{"compound": "trigonal La6Sb2AsBr6", "space_group": "#162", "method": "rev-vdW-DF2", "formation energy from the elements [eV/atom]": -1.84}
{"compound": "tetragonal Ni4Te3SO4", "space_group": "#107", "method": "r2SCAN meta-GGA", "remark": "doubtful: it includes the strain energy of another functional's geometry", "formation energy from the elements [eV/atom]": -0.47}
{"compound": "rhombohedral MnFe2Pd3Ni3", "space_group": "#155", "method": "r2SCAN+rVV10", "remark": "doubtful: it includes the strain energy of another functional's geometry", "formation energy from the elements [eV/atom]": -0.06}
{"compound": "hexagonal Y6Ni2LiCu3Al6", "space_group": "#174", "method": "PET-OMat-S (machine-learned potential)", "formation energy from the elements [eV/atom]": -0.47}
{"compound": "tetragonal La5CS4", "space_group": "#87", "method": "HSE06 hybrid DFT", "remark": "doubtful: it includes the strain energy of another functional's geometry", "formation energy from the elements [eV/atom]": -1.94}
{"compound": "cubic Hf4Zr4Ir4CoNi3", "space_group": "#215", "method": "r2SCAN meta-GGA", "formation energy from the elements [eV/atom]": -0.68}
{"compound": "monoclinic InGa3P2Sb2", "space_group": "#5", "method": "PBEsol+D3(BJ)", "remark": "doubtful: it includes the strain energy of another functional's geometry", "formation energy from the elements [eV/atom]": -0.15}
{"compound": "monoclinic ScCr2W3", "space_group": "#8", "method": "r2SCAN meta-GGA", "formation energy from the elements [eV/atom]": 0.26}
{"compound": "orthorhombic CaAu5Ge2", "space_group": "#71", "method": "DFT-LDA", "remark": "doubtful: it includes the strain energy of another functional's geometry", "formation energy from the elements [eV/atom]": -0.27}
{"compound": "hexagonal V4SnC2Se", "space_group": "#187", "method": "HSE06 hybrid DFT", "remark": "doubtful: it includes the strain energy of another functional's geometry", "formation energy from the elements [eV/atom]": -0.55}
{"compound": "Mg3ZnHf4N8", "space_group": "C2", "method": "r2SCAN meta-GGA", "formation energy from the elements [eV/atom]": -1.46}
{"compound": "monoclinic Y2RhSn", "space_group": "#11", "method": "HSE06 hybrid DFT", "remark": "doubtful: it includes the strain energy of another functional's geometry", "formation energy from the elements [eV/atom]": -0.95}
{"compound": "orthorhombic Ca3InN3", "space_group": "#63", "method": "TM", "remark": "doubtful: it includes the strain energy of another functional's geometry", "formation energy from the elements [eV/atom]": -0.64}
{"compound": "orthorhombic MgCd2SSe2", "space_group": "#44", "method": "r2SCAN meta-GGA", "formation energy from the elements [eV/atom]": -1.03}
{"compound": "monoclinic SnGeO3", "space_group": "#14", "method": "r2SCAN+rVV10", "formation energy from the elements [eV/atom]": -1.62}
{"compound": "triclinic ZnCd4S4Se", "space_group": "#1", "method": "r2SCAN meta-GGA", "formation energy from the elements [eV/atom]": -0.81}
{"compound": "orthorhombic Co2Pt", "space_group": "#62", "method": "r2SCAN meta-GGA", "formation energy from the elements [eV/atom]": -0.10}
{"compound": "monoclinic ScZrFeGe2", "space_group": "#12", "method": "MS0", "remark": "doubtful: it includes the strain energy of another functional's geometry", "formation energy from the elements [eV/atom]": -0.70}
{"compound": "tetragonal Ba3LaAg4", "space_group": "#123", "method": "HSE06 hybrid DFT", "remark": "doubtful: it includes the strain energy of another functional's geometry", "formation energy from the elements [eV/atom]": -0.22}
{"compound": "orthorhombic Pd5Te", "space_group": "#65", "method": "r2SCAN meta-GGA", "formation energy from the elements [eV/atom]": -0.17}
{"compound": "tetragonal HfTi2Zn3", "space_group": "#123", "method": "r2SCAN+SOC", "remark": "doubtful: it includes the strain energy of another functional's geometry", "formation energy from the elements [eV/atom]": -0.23}
{"compound": "tetragonal CaHfNi2", "space_group": "#123", "method": "HSE06 hybrid DFT", "remark": "doubtful: it includes the strain energy of another functional's geometry", "formation energy from the elements [eV/atom]": -0.28}
{"compound": "monoclinic Cu7Al3", "space_group": "#12", "method": "SevenNet-l3i5 (machine-learned potential)", "formation energy from the elements [eV/atom]": -0.22}
{"compound": "orthorhombic HfRuSi", "space_group": "#62", "method": "HSE06 hybrid DFT", "remark": "doubtful: it includes the strain energy of another functional's geometry", "formation energy from the elements [eV/atom]": -1.08}